Computed values

monoclinic TiAu4Ag [#12] / DFT (PBEsol) / shear modulus (Hill average) 41.56 GPa / Young's modulus (Hill average) 114.8 GPa / Poisson's ratio (Hill average) 0.381 / longitudinal speed of sound in a polycrystal 3.721 km/s / transverse speed of sound in a polycrystal 1.630 km/s / elastic Debye temperature 214.4 K
Sn5STe4 [C2/m] / SevenNet-l3i5 (machine-learned potential) / shear modulus (Hill average) 21.52 GPa / Young's modulus (Hill average) 54.88 GPa / Poisson's ratio (Hill average) 0.275 / longitudinal speed of sound in a polycrystal 3.375 km/s / transverse speed of sound in a polycrystal 1.879 km/s / elastic Debye temperature 198.4 K
monoclinic KNa3H2O2Cl2 [#6] / DFT (PBEsol) / shear modulus (Hill average) 8.32 GPa / Young's modulus (Hill average) 22.29 GPa / highest zone-centre vibration of the computed cell 3637 cm⁻¹ / energy of mixing from K2HOCl and Na2HOCl in the P21/m structure 16.37 meV/atom / Poisson's ratio (Hill average) 0.340 / longitudinal speed of sound in a polycrystal 3.987 km/s
orthorhombic BaPbSn2F8 [#44] / SevenNet-0 (machine-learned potential) / shear modulus (Hill average) 15.36 GPa / Young's modulus (Hill average) 40.47 GPa / highest zone-centre vibration of the computed cell 347.4 cm⁻¹ / energy of mixing from BaSnF4 and PbSnF4 in the Amm2 structure 3.526 meV/atom / Poisson's ratio (Hill average) 0.317 / longitudinal speed of sound in a polycrystal 3.284 km/s